We ran DFT-r2SCAN on Mg2IrB2 in P4/mbm and found that its formation enthalpy is -0.19 eV per atom. We ran r2SCAN+rVV10 on the (001) surface of HfGe2F8 in C2/m and found that its ionisation energy is 7.36 eV. When GaBe2GeSiN5 in C222, #21 is calculated with DFT-r2SCAN, the calculated minimum vertical gap between the valence and conduction bands is 3.99 eV. When the (102) surface of AgMg2InS4 in I-42m is calculated with r2SCAN+rVV10, the E_surf is 0.71 J m⁻². We ran r2SCAN+U on Al3CuO6 in R-3, #148 and found that its formation enthalpy is -2.65 eV per atom. We ran r2SCAN+rVV10 on the (100) surface of BiO(NO3) in Aem2 and found that its ionisation energy is 8.49 eV. We ran DFT-r2SCAN on MoIrPt2 in C2/m and found that its calculated band-gap energy is 0.00 eV. When Ag23HgAs7O32S in C2, #5 is calculated with DFT-r2SCAN, the magnetic moment is 0.00 μB/atom. When AuPt7Sb16 in R-3, #148 is calculated with r2SCAN+rVV10, the formation enthalpy is -0.47 eV per atom. When a (111) slab of AlHg8SbSi2Te16 in P-4, #81 is calculated with r2SCAN+rVV10, the E_surf is 0.36 J m⁻². When AlReSi in I41/amd, #141 is calculated with DFT-r2SCAN, the atomic volume is 13.4 Å³ per atom. When a (0001) slab of cesium-intercalated graphite (CsC8) in P6222, #180 (another cut of the same face) is calculated with DFT-r2SCAN, the E_surf is 0.25 J m⁻². We ran HSE06+D3 on ZnCd2CaTe4 in I-4, #82 and found that its calculated band-gap energy is 2.24 eV. When Pa2GeO6 in P-1 is calculated with DFT-r2SCAN, the atomic volume is 15.1 Å³ per atom. We ran DFT-r2SCAN on the (02-21) surface of IrPtAlSi3 in R3m and found that its E_surf is 1.46 J m⁻². We ran DFT-HSE06 on Lu2OF4 in Pmc21, #26 and found that its calculated band-gap energy is 7.36 eV.